DFT results

Within MACE-MPA-0 (machine-learned potential), Rh5W3 in Amm2 is found to have a θD from the mean sound velocity of 415.7 K.